First-principles data

Compound & Symmetry & Method & Volume [Å³/atom] \\
\hline
La$_2$RhSi$_2$ & C2/m & r2SCAN & 23.0 \\
La2Rh4SbAs3 & P-4m2 & r2SCAN & 19.4 \\
Cs$_2$Pa$_3$ReO$_{12}$ & R$\bar{3}$m & r2SCAN & 19.3 \\
FrInSn & P4/nmm & r2SCAN & 39.9 \\